DFT results

third transition state in the aqueous cleavage of the Si-Si bond of Si(OH)3-Si(SiH3)2GeH3 (a cluster model of SiGe) by HF2⁻, 3 further explicit waters, etchant at 1 mol/L, associative path; at this point: H transfer
functional: B3LYP-D4/C-PCM
length of the Si–Si bond to the leaving group: 4.696 Å
unsigned wavenumber of the imaginary mode: 853 cm^-1

the second transition state in the aqueous cleavage of the Si-Si bond of Si(SiH3)2(OH)-SiH3 (a cluster model of silicon) by water (helped by NH3), 3 further explicit waters, etchant at 1 mol/L, direct path with no adduct; at this point: H transfer
functional: B3LYP-D4/C-PCM
length of the Si–Si bond to the leaving group: 3.995 Å
unsigned wavenumber of the imaginary mode: 983 cm^-1

second transition state in the aqueous oxidation of the Si-Si bond of SiH(OSiH3)(SiH3)-SiH3 (a cluster model of silicon's native oxide) by H2SO5, 3 further explicit waters, etchant at 1 mol/L, its parts already together, multistep oxidation; at this point: Si-O forms, Si-Si breaks, O-O breaks and H transfer
functional: B3LYP-D4/C-PCM
length of the Si–Si bond to the leaving group: 2.408 Å
unsigned wavenumber of the imaginary mode: 458 cm^-1

the intermediate in the aqueous oxidation of the Si-Si bond of SiH(OSiH3)(SiH3)-SiH3 (a cluster model of silicon's native oxide) by H2O2 with HF, 3 further explicit waters, etchant at 1 mol/L, its parts already together, multistep oxidation; at this point: adduct
functional: B3LYP-D4/C-PCM
length of the Si–Si bond to the leaving group: 2.363 Å